DFT results

[mBJ] Na3Li5O4 (space group P-43m): m_e* = 0.64 mₑ
[GLLB-SC] cubic HfGe2N4 (space group #227): m_e* = 0.82 mₑ